According to WC, Pt₇Si₄ (Imm2) (+1% biaxial strain in the (100) plane) has a theoretical band gap of 0.0 eV. According to GGA-PBEsol, Ni₂CuZn₃ (P4/mmm) (-2% biaxial strain in the (110) plane) has a volume of 12 Å³ per atom. At the HSE06@PBE level, PbCdSeTe (R3m) (+1.2% biaxial strain in the (10-10) plane) shows a theoretical smallest direct gap of 1.244 eV. According to optB86b-vdW, SbBN2 (P-3m1) has a hole mass (harmonic mean over directions) of 0.592 m_e. At the GGA-PBE level, CuAu-ordered Al₀.₅Ga₀.₅As (P4̄m2) (-1.5% biaxial strain in the (110) plane) shows a lowest optical phonon at the zone centre (negative if imaginary) of 83.79 cm⁻¹. At the Stillinger-Weber (force field) level, an atomically thin sheet of ordered WSe₁.₅S₀.₅ (+1.2% biaxial strain in its plane) shows an energy relative to the unstrained cell of 4.102 meV/atom and a mean in-plane stress, positive in tension of 1.752 N/m. According to EAM (force field), TiAgAl₂ (P4/mmm) (at 3 GPa) (remark: doubtful: it relaxed to a cell whose proportions differ from the given one's by over 8%; without LO-TO splitting) has a highest zone-center phonon frequency of 294 cm⁻¹. According to HSE06@PBE, a sheet of PbSe has an electron affinity of 3.0 eV. According to GGA-PBE, ordered Ga₀.₅Al₀.₅N (P3m1) (+1.5% uniaxial strain along [1-100]) has a theoretical smallest direct gap of 2.802 eV. At the GGA-PBE level, D023 MnPd₃ (spins alternating (100) planes) shows a density of 10.30 g/cm³ and a mean distance to the nearest neighbour of 2.772 Å. At the revPBE level, FeIr₃ (Pm3̄m) (remark: not the ground state) shows a density of states within about 0.2 eV of the Fermi level of 1.192 states/eV per atom, a mean Fermi velocity of 3.036 10⁵ m/s, a spin polarisation near the Fermi level of 34.09 % and a largest spin moment on one atom of 2.829 μB. At the PET-OMAD-S (machine-learned potential) level, cadmium pyroborate (P1̄) (+1.5% biaxial strain in the (010) plane) shows an energy relative to the unstrained cell of 2.489 meV/atom and a mean in-plane stress, positive in tension of 2.216 GPa. According to r²SCAN, Sn2STe (P4/nmm) (at 3 GPa) has a lattice constant a of 4.261 Å, a lattice constant c of 11.93 Å, a density of 6.091 g/cm³, a mean distance to the nearest neighbour of 2.854 Å and a mean distance from the Sn site to its 6 nearest neighbours of 3.006 Å. At the GGA-PBE level, CdZnSn₂O₆ (R3) (+4.5% shear strain between [11-20] and [0001]) shows a mean electron effective mass of 0.16 electron masses. According to r²SCAN, ScAlN2 (R-3m) (+3% uniaxial strain along [11-20]) has a lattice constant a of 3.041 Å, a lattice constant c of 14.71 Å, a density of 4.151 g/cm³, a mean distance to the nearest neighbour of 2.076 Å, a shortest distance from N to its first shell of neighbours of 2.040 Å and a longest distance from N to its first shell of neighbours of 2.224 Å. At the SevenNet-l3i5 (machine-learned potential) level, Sr2HfSnN4 (C2/m) (remark: without LO-TO splitting) shows a highest zone-center phonon frequency of 563 cm⁻¹.